Simulation summary

| Crystal | Symmetry | Case | Functional | Remark | Formation energy [eV/atom] |
|---|---|---|---|---|---|
| ZrTi4V2N7 | R3m, no. 160 | - | r2SCAN | doubtful: it includes the strain energy of another functional's geometry | -1.68 |
| LaSb5O12 | R-3m, no. 166 | - | MACE-MPA-0 (machine-learned potential) | - | -1.90 |
| Cu3S2Se | P-6m2, no. 187 | - | LDA | - | -0.27 |
| TiPtSi | F-43m, no. 216 | - | PET-MAD-S 1.6 (machine-learned potential) | - | -1.04 |
| Pt2SSe3 | P-3m1 | P-3m1 order with 12% unlike pairs | PBE | doubtful: it includes the strain energy of another functional's geometry | -0.34 |
| MoWSe4 | P-6m2, no. 187 | - | r2SCAN | doubtful: it includes the strain energy of another functional's geometry | -0.66 |
| Ga2AlAs3 | P3m1, no. 156 | P3m1-type order, 33% pairs of dissimilar atoms | PBE | - | -0.38 |
| Ag2Au2SSe | Amm2, no. 38 | - | SevenNet-0 (machine-learned potential) | - | 0.02 |
| GeBi3SbSe7 | P3m1, no. 156 | - | rVV10 | - | -0.33 |
| Ga3AlAs3P | Pm, no. 6 | - | PET-OMat-S (machine-learned potential) | - | -0.39 |
| Mg3ZnO4 | Cmmm, no. 65 | - | PBEsol | - | -2.40 |
| LiIrIn2 | Fm-3m | - | PBE | - | -0.31 |
| CsRbHfF6 | P3m1, no. 156 | - | PBE | - | -3.42 |
| Ta2RuFe | P4/mmm, no. 123 | - | MACE-MPA-0 (machine-learned potential) | - | -0.26 |
| Sn2CGe | P3m1, no. 156 | - | PET-OMat-S (machine-learned potential) | - | 0.64 |
| GeSSe | Cc, no. 9 | - | r2SCAN | doubtful: it includes the strain energy of another functional's geometry | -0.35 |
| Ti3Al3C5 | P6_3/mmc, no. 194 | - | PBE | doubtful: it includes the strain energy of another functional's geometry | -0.53 |
| AuAg2Sn | P-6m2, no. 187 | - | PBEsol | - | 0.15 |
| Cd6S3SeTe2 | P3m1, no. 156 | - | PBE | - | -0.54 |
| SnGeBi2Te5 | P1, no. 1 | P1-type order, 56% pairs of dissimilar atoms | PBE | - | -0.19 |
| TiTaNbN3 | Pmm2, no. 25 | - | TPSS | doubtful: it includes the strain energy of another functional's geometry | -1.30 |
| CdSnZnO3 | Pmm2 | - | PBE | doubtful: it includes the strain energy of another functional's geometry | -1.08 |
| HoCo3BC3 | P6_3/m, no. 176 | - | PBE | - | 0.18 |
| Ir2P (diiridium phosphide) | Fm-3m, no. 225 | - | AM05 | - | -0.45 |
| GaBNAs | Pmm2, no. 25 | - | revTPSS | doubtful: it includes the strain energy of another functional's geometry | -0.03 |
| Ti2PtPdSi4 | Pm, no. 6 | - | rev-vdW-DF2 | doubtful: it includes the strain energy of another functional's geometry | -0.45 |
| HCrSe2 | Cmcm, no. 63 | - | PET-OMat-S (machine-learned potential) | - | -0.29 |
| SrCuOS | Cmcm | - | r2SCAN+rVV10 | - | -1.60 |
| TaSi | Pnma, no. 62 | - | LAK | doubtful: it includes the strain energy of another functional's geometry | -0.37 |
| PtCoGeSi | Pm, no. 6 | - | PBE | - | -0.45 |
| In3Ga2As2Sb3 | R3m | - | PBE+D3 | - | -0.14 |
| Na2NbSbO6 | R-3, no. 148 | R-3-type order, 0% pairs of dissimilar atoms | vdW-DF | doubtful: it includes the strain energy of another functional's geometry | -2.13 |